ordered Ge<sub>0.4</sub>Si<sub>0.6</sub> (space group R3m) | hybrid DFT (HSE06) | volume: 21 Å3/atom